When W on Re's site at the I2 stacking fault on (0001) in Re in P6_3/mmc, no. 194 is calculated with r2SCAN, the Bader charge of W at the site nearest the fault plane is 0.60 e, the nearest-neighbour distance of W at the site closest to the fault plane is 2.752 Å, the tungsten Bader net charge away from the fault (bulk-like site) is 0.63 e, the nearest-neighbor distance of W far from the fault is 2.766 Å and the ΔV_rel at a site remote from the fault plane is 1.4 Å3. When an In atom (bonded to 5 O; to 6 O without the defect; 4.00 Å from the defect) at an O vacancy (charge +2; the missing O was bonded to 1 Ga and 2 Zn; nearest metals Zn at 2.4 Å, Zn at 2.5 Å, Ga at 3.0 Å, Zn at 3.1 Å and Ga at 3.3 Å) in amorphous 1:1:2 indium-gallium-zinc oxide is calculated with r2SCAN (remark: not checked against measurements; a learned potential made the glass; without the cell's charged background, about 0.2 eV higher per unit of positive charge; with the core hole its sign may differ), the In 1s BE shift (initial state only) vs. mean In BE of the defect-free film is -0.25 eV and the initial-state contribution to the In 1s binding energy shift, referenced to the same atom with no defect present is -0.06 eV. When monoclinic P21/c Hf0.25Zr0.75O2 with 6.25% cation-site Mg doping and 3.12% of O sites vacant for charge compensation (unstressed, disorder represented by a single Zr23Hf7Mg2O62 quasirandom cell) is calculated with r2SCAN+rVV10, the ρ is 6.555 g/cm³ and the ω_eff of the polar phonons is 349 cm⁻¹. When SiMe3(NHSiMe3) adsorbed on hydroxylated wurtzite ZnO(0001), with 5.6 bridging OH per nm² (not dissociated, surface concentration 0.92E14 cm-2) is calculated with r2SCAN+rVV10 (remark: the slab has an unscreened polarization field; a bond of the surface opens), the shortest N-H···O hydrogen bond length, from adsorbate H to acceptor O is 1.89 Å and the largest adsorption-induced change in N-H bond length is 0.025 Å. We ran HSE06 on r2SCAN geometries on an O atom (bonded to 1 In and 2 Ga at 1.81 to 2.15 Å) in amorphous In-Ga-Zn oxide (In:Ga:Zn = 1:4:1) (defect-free, quenched sample 6) (remark: such values missed their lab check; a learned potential made the glass) and found that its oxygen-17 quadrupolar coupling C_Q is 5.30 MHz. We ran TASK on r2SCAN geometries on InP (F-43m) with Ca on 6.25% of the In sites (1.2×10²¹ cm⁻³) (periodic array of neutral dopants, at the undoped r2SCAN+rVV10 lattice, no spin-orbit coupling) (remark: not checked against measurements) and found that its Fermi level penetration into the valence band (rigid bands of the pure host, same hole density) is 0.286 eV and its N(E_F) of the undoped host with rigid bands at the same hole concentration is 6.8e+21 per eV per cm³. We ran r2SCAN+rVV10 on layered hexagonal (held flat) ZnO with Mn on 25% of the cation sites (stress-free, one quasi-random Zn36Mn12O48 cell) (remark: the same calculation in HSE06 missed its lab check; a structure has almost no gap, so the k-mesh may be too coarse) and found that its calculated E_g (counting any defect levels) is 0.00 eV. We ran r2SCAN on a Zn atom (bonded to 4 O and 1 H; to 4 O without the defect; 1.87 Å from the defect) at interstitial H (charge -1; as H on metal; nearest metals In at 1.8 Å, Zn at 1.9 Å, Zn at 2.1 Å, In at 2.9 Å and In at 2.9 Å) in amorphous ternary oxide containing indium and zinc in a mole ratio of 1 to 2 (remark: such values missed their lab check; a learned potential made the glass; usually not the lowest form at this charge) and found that its QCC C_Q for Zn-67 is 25.2 MHz and its η_Q is 0.41. We ran RPBE on r2SCAN geometries on tin interstitial migration in RuSi in Pm-3m, no. 221 (remark: not checked against measurements) and found that its activation energy for migration in three dimensions is 2.81 eV and its formation energy of the highest transition state for Sn migration, referenced to bulk Sn is 10.62 eV. When the reaction Al-O + H2O → Al-OH + H-O of one molecule with one Al-O bond in non-crystalline LaAlO3 (at one 1.73 Å bond picked as typical, with the attacked Al bonded to 4 O, and the leaving O to 2 Al and 2 La at angles of 84°, 118° and 131° to the bond, at the transition state) is calculated with r2SCAN+rVV10 (remark: a learned potential made the glass; other bonds change too; the attacked bond doesn't fully break), the q_Bader(attacked Al) is 2.49 e, the q_Bader(leaving O) is -1.44 e, the Bader charge on the O atom of the molecule is -1.41 e and the Bader charge on the transferred H atom is 0.57 e. We ran LAK on r2SCAN geometries on an O atom (bonded to 4 In; to 3 In without the defect; 3.76 Å from the defect) at interstitial H (charge -1; as a hydroxyl; nearest metals In at 2.5 Å, In at 2.6 Å, In at 2.7 Å, In at 2.8 Å and In at 2.9 Å) in amorphous In2O3 (a-In2O3) (remark: such values missed their lab check; a learned potential made the glass; it may ionize in a larger cell; metals trap two of the electrons, and in HSE06 such forms are almost never as stable as charge +1; includes a lasting rearrangement of the glass) and found that its oxygen-17 quadrupolar coupling C_Q is 2.87 MHz. We ran r2SCAN on the complex formed by yttrium replacing hafnium and phosphorus replacing silicon in HfSiO4 in I4_1/amd, no. 141 (in the q = -2 charge state) and found that its Bader charge of one O atom 0.5 Å from the defect center is -1.48 e, its Bader charge of one O atom 2.2 Å from the defect center is -1.47 e, its Bader charge of one O atom 2.4 Å from the defect center is -1.45 e, its Bader charge of one O atom 2.7 Å from the defect center (lower value of the 2 types at that distance) is -1.51 e, its partial charge q from Bader analysis of one O atom 2.7 Å away from the defect center, the higher in signed value of 2 types there is -1.20 e and its average Bader charge of 2 O atoms 3.0 Å from the defect center (lower-valued of 2 types at that distance) is -1.50 e. When perovskite (BaTiO3)_8 containing 1 Ba-site Bi and 1 Ti-site Sc (single SQS, zero stress, space group R3m, pseudocubic axes a ≤ b ≤ c) is calculated with PBEsol (remark: the same calculation in r2SCAN+rVV10 missed its lab check; the cell is polar, so this may be a frozen ferroelectric's response), the frequency of the a-polarised soft phonon is 40 cm⁻¹, the soft-mode frequency along the b axis is 40 cm⁻¹, the ω_soft (E ∥ c) is 40 cm⁻¹, the soft-mode share of the a-axis lattice permittivity is 0.28, the relative contribution of the soft mode to the lattice dielectric constant along b is 0.28 and the soft-mode fraction of the ionic dielectric constant along c is 0.28. We ran PBEsol ΔSCF on r2SCAN geometries on Na on Ca's site next to interstitial H in CaF2 in Fm-3m (charge 0, atom: Ca with 8 F at 2.24 to 2.48 Å and 1 H at 2.31 Å, 2.3 Å from the defect) (remark: such values missed their lab check, which had only other elements) and found that its Ca 2p core-level shift relative to the perfect crystal is 0.20 eV. We ran r2SCAN-D4/SMD//B3LYP-D4 on the aqueous cleavage of the Si-O bond of Si(OH)3-OC2H5 (a cluster model of deposited SiO2) by water (3 further explicit waters, in pure water, an alternative to the lowest path found, associative path) (remark: this method missed its lab check) and found that its largest free energy barrier at 25 °C measured from the reactants or any preceding minimum is 80.3 kJ/mol. We ran r2SCAN on HSE06 geometries on the complex formed by magnesium replacing aluminum and lanthanum replacing aluminum in sapphire (Al2O3) (charge 0, spin 1/2, about C1 symmetry, nucleus: Mg with 6 O at 1.89 to 2.27 Å, part of the defect, 2.27 Å from the atom with the most spin) and found that its site spin magnetisation (Voronoi-cell integration) is -0.003 electrons. When the gallium interstitial in TiC in Fm-3m, no. 225 is calculated with PBEsol on r2SCAN geometries (remark: not checked against measurements; it pushes an atom of C off its site), the heat of solution of Ga from bulk gallium is 5.79 eV. When nitrogen replacing oxygen in ordered Hf0.5Zr0.5O2 in Pc, no. 7 (on the O sublattice with 2 Hf and 1 Zr neighbours, average bond length 2.11 Å, total magnetization 1 μB for q = +2 and 0 μB for q = +1, in a metastable structure at q = +2) is calculated with HISS (remark: such values missed their lab check), the E_em^vert (e⁻ capture, initial q = +2) is 2.80 eV and the vertical optical transition energy for electron ionization at q = +1 is 5.78 eV. We ran HSE06 on a vacancy of Ga next to interstitial H in zinc-blende GaP in F-43m (charge 0, spin 1, about C3v symmetry, nucleus: Ga with 4 P at 2.34 to 2.37 Å, 2.34 Å from the atom with the most spin, mean of 3 alike) (remark: the isotropic part lacks core polarization) and found that its principal value of A(⁶⁹Ga) closest to zero is -23.5 MHz, its gallium-69 hyperfine parameter along the principal axis of second-strongest coupling is -24.8 MHz and its largest-magnitude principal value of the ⁶⁹Ga hyperfine tensor is -26.2 MHz. We ran HSE06 on Zr on Al's site in Ga7AlAs8 in F-43m (an ordered alloy) (remark: spin-orbit coupling matters here, and is left out; less sure for a partly filled d or f shell; this method missed its lab check) and found that its charge-state transition level (+1/0) referenced to the VBM is 1.10 eV and its charge-state transition level (+1/0) under the CBM is 0.38 eV. When magnesium diffusion via vacancies in ZrB2 in P6/mmm, no. 191 (on the Zr sublattice, in a pair with one Zr vacancy) is calculated with optB86b-vdW on r2SCAN geometries (remark: the same calculation in r2SCAN missed its lab check; may not be converged with the cell's size), the Q at fixed vacancy concentration is 5.50 eV. When the 4H polytype of SiC (P6₃mc) in which vanadium occupies 1.56% of the silicon sites (7.6×10²⁰ dopants per cm³) (uncharged dopants in a regular array, each on a quasi-cubic site next to 4 carbon atoms, r2SCAN lattice as before doping, mirror-only site symmetry, SOC ignored) is calculated with r2SCAN (remark: not checked against measurements; another form is close in energy, and other methods may prefer it), the band centre of the minority-spin V d states in the conduction band above the VBM is 3.04 eV, the lower band edge of the minority-spin V d states inside the conduction band, above E_V is 2.38 eV, the upper edge of the minority-spin vanadium d level in the conduction band above the valence-band maximum is 4.48 eV, the filling of the minority-spin CB level with V d character is 0.0 % and the V site projection of the spin-minority V d-derived conduction-band state is 58 %. We ran HISS on iron replacing lanthanum in A-La2O3 (net magnetization 6 μB (q = +1), 5 μB (q = 0)) (remark: such values missed their lab check) and found that its E(q = +1, R_eq of q = 0) − E(q = +1, R_eq of q = +1) is 1.14 eV, its Huang–Rhys factor S for relaxation in charge state +1 from the geometry of charge state 0 is 40, its energy of the effective phonon mode at charge +1, 1D configuration coordinate for the +1/0 transition is 23 meV, its E(q = 0, R_eq of q = +1) − E(q = 0, R_eq of q = 0) is 1.24 eV, its Huang–Rhys factor S for relaxation in charge state 0 from the geometry of charge state +1 is 41 and its energy of the effective phonon mode at charge 0, 1D configuration coordinate for the +1/0 transition is 26 meV. When the band of the O-H stretch of weakly hydrogen-bonded OH bonded to Si (the higher in wavenumber of 2 such; 2 modes per cell) at the reacting site before the step O-H* + Hf(OEt)4 → O-Hf(OEt)3* + EtOH on Q³ α-cristobalite SiO2(101) surface (4.9 SiOH nm⁻²) (in-plane cell area of 1.6 nm²) is calculated with r2SCAN+rVV10, the average length of the bonds undergoing the stretching vibration is 0.964 Å, the Cartesian IFC between the bonded atoms in the bond direction is 48.9 eV/Å² and the hydrogen-bonding distance r(H···O) is 2.55 Å. We ran PBE0-D3(BJ)//ωB97X-D3(BJ) on the gas-phase protolysis Sc(Me-amd)3 + CH3OH → Sc(Me-amd)2(CH3O) + HMe-amd (HMe-amd: N,N'-dimethylacetamidine, Me-amd: N,N'-dimethylacetamidinate) (remark: the same calculation in ωB97M-V missed its lab check on activation energies; the saddle lies below the separated products) and found that its H(TS) − H(separated reactants) at 298 K on the singlet (S = 0) surface is -52.6 kJ/mol. When an O atom (in Cl2MoO2; bonded to Mo) of reacted MoO2Cl2 (turned into Cl2FMoO2 (with F from the slab, on F and Ti)) on fluorinated anatase TiO2(101), with 5.2 terminal F and 5.2 bridging F per nm² (coverage 0.86 per nm²) is calculated with PBEsol ΔSCF on r2SCAN+rVV10 geometries (remark: not checked against measurements; other products may be lower), the O 1s binding energy shift relative to O bonded to Mo in gas-phase MoO2Cl2 is 0.01 eV. We ran r2SCAN+rVV10 on r2SCAN geometries on cleavage through a sheet of interstitial H in the (110) plane of InP in F-43m, no. 216 (areal density of H 2.03 per nm² (1 every 2 planar primitive cells), neutral cell, cut across a 2.09 Å interlayer gap, mixed In/P termination on each face) (remark: not checked against measurements) and found that its change in unrelaxed cleavage energy per H atom with respect to the pristine crystal is -0.91 eV, its ideal cleavage strength (rigid separation, estimated at the opening where the r2SCAN stress peaks) is 13.5 GPa and its estimated change in peak cohesive stress (σ_max − σ_max,pure)/σ_max,pure at the r2SCAN peak-traction opening is -10.8 %. When an In atom (bonded to 6 O; 3.72 Å from the defect) at an O vacancy (charge +2; the missing O was bonded to 3 In and 1 Zn; nearest metals Zn at 2.1 Å, In at 2.5 Å, In at 2.6 Å, In at 2.8 Å and Zn at 3.1 Å) in amorphous 5:1:3 indium-gallium-zinc oxide is calculated with r2SCAN (remark: such values missed their lab check, which had only other elements; a learned potential made the glass; includes a lasting rearrangement of the glass), the ¹¹⁵In C_Q is -242 MHz and the η_Q is 0.18. When Ca-doped, O-deficient tetragonal Hf0.75Zr0.25O2 (P42/nmc) with Ca on 6.25% of cation sites and compensating vacancies on 3.12% of O sites (unstressed, disorder represented by a single Hf23Zr7Ca2O62 quasirandom cell) is calculated with HSE06 on r2SCAN+rVV10 geometries (remark: not checked against measurements; the tetragonal cell is distorted, and is tetragonal only on average), the highest occupied state relative to that of the ferroelectric Pca2_1 phase (anion alignment) is -0.01 eV and the conduction-band offset relative to the polar Pca21 phase (anion-aligned) is 0.59 eV. We ran r2SCAN on a Ga atom (bonded to 4 O; 3.53 Å from the defect) at interstitial H (charge +1; as a hydroxyl; nearest metals Ga at 2.5 Å, Ga at 2.6 Å, Ga at 3.1 Å, Ga at 3.4 Å and Ga at 3.5 Å) in amorphous ternary oxide containing gallium and zinc in a mole ratio of 5 to 1 (remark: such values missed their lab check; a learned potential made the glass) and found that its ⁷¹Ga quadrupolar coupling constant C_Q is -17.3 MHz and its η_Q is 0.61. We ran HSE06+D3(BJ)//r2SCAN+rVV10 on a 2-atom Pd cluster on the β-Si3N4(10-10) surface terminated by 4.5 NH2 and 4.5 NH per nm² (lowest-energy structure found, unreacted with the surface) (remark: the same calculation in r2SCAN+rVV10 missed its lab check) and found that its cluster binding energy per atom with respect to atoms in vacuum (> 0 if bound) is 1.73 eV. When a Ga atom (bonded to 4 O; 2.94 Å from the defect) at an O vacancy (charge +2; the missing O was bonded to 4 Zn; nearest metals Zn at 1.9 Å, Zn at 2.0 Å, Zn at 2.3 Å, Zn at 2.4 Å and Ga at 2.9 Å) in amorphous Ga-Zn oxide (Ga:Zn = 1:5) is calculated with LAK on r2SCAN geometries (remark: such values missed their lab check; a learned potential made the glass), the ⁷¹Ga quadrupolar coupling constant C_Q is 17.5 MHz.